compound & space group & case & functional & E$_{form}$ (E$_{F}$ at midgap) [eV] \\
\hline
SrCaMgSbAs & Cmc21 & Sb vacancy, in the growth that favours it most & r²SCAN+rVV10 with HSE06 band edges & 1.50 \\
ZnSc2O4 & Fd-3m & interstitial H, in the growth that favours it most & r²SCAN with HSE06 band edges & 0.81 \\